First-principles data

the reaction Ru(dmpd)2* + O* → Ru(CH3C(CH)CHC(CH2)CH3)(dmpd)* + OH* on Ru(10-15), dmpd: 2,4-dimethylpentadienyl by rev-vdW-DF2 (remark: a much lower path may exist) => C-H bond length in the transition state (breaking bond) 1.35 Å, H-O bond length in the transition state (forming bond) 1.37 Å, magnitude of the imaginary vibrational wavenumber at the saddle point, slab kept rigid 1314 cm^-1, q_Bader(ads) at the TS -1.42 e, zero-point energy contribution to the forward activation barrier -0.12 eV
reaction Mo((CH3)3CN)2* → Mo(CH3C(CH2)(CH3)N)((CH3)3CN)* + H* on Mo(110) by rev-vdW-DF2 => C-H bond length in the transition state (breaking bond) 1.46 Å, magnitude of the imaginary vibrational wavenumber at the saddle point, slab kept rigid 780 cm^-1, q_Bader(ads) at the TS -1.92 e, zero-point energy contribution to the forward activation barrier -0.16 eV